DFT-r2SCAN predicts that Ac<sub>2</sub>SeTeH<sub>2</sub> (space group P-3m1, #164) has a Voigt–Reuss–Hill shear modulus of 42.11 GPa, an E<sub>VRH</sub> of 103.2 GPa, a C<sub>11</sub> of 121.1 GPa, a C<sub>12</sub> of 34.45 GPa and a C<sub>13</sub> of 37.26 GPa. PET-OMAD-S+D3(BJ) (machine-learned potential) gives InGa7Se7S (space group P3m1) a C<sub>44</sub> of 13.13 GPa and a Poisson's ratio (Voigt–Reuss–Hill average) of 0.262. PBE+U gives Fe<sub>6</sub>OF<sub>11</sub> (space group Amm2, #38) a net spin moment of 0.06 Bohr magnetons per atom. DFT-HSE06 gives Cs<sub>3</sub>RhClF<sub>5</sub> (space group Cm, #8) (same cell size and shape as Rb<sub>3</sub>RhClF<sub>5</sub>) (remark: doubtful) an average electron effective mass of 2.96 m_0. PET-OMat-S (machine-learned potential) predicts that Nb<sub>2</sub>Mn<sub>3</sub>Rh (space group P6<sub>3</sub>/mmc, #194) has a ΔE<sub>f</sub> of -0.25 eV/atom. vdW-DF3-opt2 predicts that NbZrSTe3 (space group P3m1) has a volume of 25.9 Å³ per atom. SevenNet-0 (machine-learned potential) gives RhNiTi<sub>2</sub>Al<sub>4</sub> (space group Imm2, #44) (remark: doubtful: it relaxed to a cell whose proportions differ from the given one's by over 8%) a lowest zone-centre optic mode frequency (negative when imaginary) of 49.10 cm-1. DFT-r2SCAN gives In<sub>4</sub>Hf<sub>2</sub>GeO<sub>12</sub> (space group P1, #1) (remark: doubtful) a hole conductivity effective mass (directional harmonic mean) of 2.912 m_0. HISS+SOC predicts that PtAs (space group P6<sub>3</sub>/mmc, #194) has a volume of 17.2 Å³ per atom. DD-RSH-CAM predicts that Cs<sub>4</sub>Au<sub>2</sub>PBi (space group Amm2, #38) has a calculated lowest direct bandgap of 1.675 eV and a median of the optical transition energies of 3.823 eV. r2SCAN+D3(BJ) gives KIn<sub>6</sub> (space group Pm-3m, #221) an average DOS within approximately ±0.2 eV of the Fermi level of 0.405 states/eV per atom. DFT-PBEsol gives TiNbNi<sub>2</sub>Zn<sub>2</sub> (space group P-3m1, #164) ((0001) biaxial strain, ε = +0.75%) an average DOS within approximately ±0.2 eV of the Fermi level of 0.468 states/eV per atom, a strain energy of 1.298 meV/atom and a mean in-plane normal stress in the tension-positive convention of 2.760 GPa.